- Pd$_{4}$V$_{3}$Mo$_{4}$N$_{5}$ (P-6m2): r2SCAN density 9.42 g/cm³, energy above competing phases 15 meV/atom, cohesive energy 5.46 eV/atom, states at Fermi level 0.46 per eV per atom
- NaO$_{2}$ (Cmcm): r2SCAN largest atomic moment 0.34 μB, magnetisation 0.00 T, lead of parallel spins over the best other order -5 meV per magnetic atom
- CsHfReN$_{4}$(1 0 0) (Pna2$_{1}$): r2SCAN+rVV10 surface energy 0.50 J/m²
- ordered Ba$_{0.75}$Sr$_{2.25}$BiI$_{3}$ (Pm-3n): r2SCAN+rVV10 formation energy -1.71 eV per atom
- NaYTiNbO$_{6}$F (P4$_{1}$22): HSE06 net magnetic moment 0.00 μB per atom
- BaMg2Bi2 (R-3m): the study of doping limits (r2SCAN, against HSE06's band edges) p-type doping limit above the valence-band top -0.06 eV, n-type doping limit below the conduction-band bottom -0.01 eV
- Ag$_{8}$CuV$_{7}$F$_{48}$ (C2/m): r2SCAN (remark: the magnetic order is undecided) largest atomic moment 0.34 μB, magnetisation 0.00 T, lead of parallel spins over the best other order 1 meV per magnetic atom
- LiBa$_{2}$WO$_{6}$ (Fm-3m): r2SCAN volume 13.7 Å³ per atom
- AgCuZnSiS$_{4}$(1 0 0) (Pna2$_{1}$): r2SCAN ionization potential 5.65 eV
- Ac3AlO6 (Cmc21): HSE06 calculated band gap 5.15 eV
- ordered AlSb$_{0.75}$As$_{0.25}$(2 1 0) (Pmn2$_{1}$): r2SCAN+rVV10 ionization potential 5.21 eV
- HgBe2Te3 (Cmc21): HSE06 with spin-orbit coupling calculated band gap 1.62 eV